Calculated properties

slab of Si(110) whose top-layer atoms are each capped with one H, etch step (*Si)(*SiH)2SiBr + HBr(g) → (*SiH)2SiBr2 + *SiH (HBr breaking the Si-Si back bond), cell area 1.25 nm² | transition-state theory on HSE06-D3(BJ)//r²SCAN+rVV10 with a CCSD(T) cluster correction (remark: r2SCAN+rVV10 missed its lab check on barriers) | base-10 logarithm of the reaction rate in s⁻¹ per unoccupied site, starting from the gaseous reactant at 1 Torr and 25 °C -36.6 | base-10 logarithm of the reaction rate in s⁻¹ per unoccupied site, starting from the gaseous reactant at 1 Torr and 250 °C -19.4 | base-10 logarithm of the reaction rate in s⁻¹ per unoccupied site, starting from the gaseous reactant at 1 Torr and 600 °C -10.2 | log base 10 of the per-second reaction rate constant of the adsorbed species at 25 °C -30.0 | log base 10 of the per-second reaction rate constant of the adsorbed species at 250 °C -11.7
F/Ge(100)-(2×1) with F-Ge-Ge-F dimers, etch step (*Ge)2(*GeF)GeF + NH3(g) → (*Ge)2(*GeF)Ge(NH2) + HF(g) (NH3 replacing F), cell area 1.28 nm² | transition-state theory on r²SCAN+rVV10 (remark: this method missed its lab check on barriers; a lower path may exist; the products lie above the transition state) | base-10 logarithm of the reaction rate in s⁻¹ per unoccupied site, starting from the gaseous reactant at 1 Torr and 600 °C 4.6 | log base 10 of the per-second reaction rate constant of the adsorbed species at 25 °C 6.6 | log base 10 of the per-second reaction rate constant of the adsorbed species at 250 °C 9.0 | log base 10 of the per-second reaction rate constant of the adsorbed species at 600 °C 10.3